CoNiCuAl2 in P3m1, (11-20) surface, 5.9 Å film
functional: vdW-DF2
specific surface energy: 1.3 J/m²